Simulation summary

DFT (PBE) gives manganese ditelluride(001) surface (Pa3̄) (slab thickness = 12.8 Å) a density of electronic states g(E) within roughly 0.2 eV on either side of the Fermi level of 0.594 states/eV per atom, a spin polarisation near the Fermi level of 4.98 % and a highest spin magnetic moment among all atomic sites of 3.605 μB.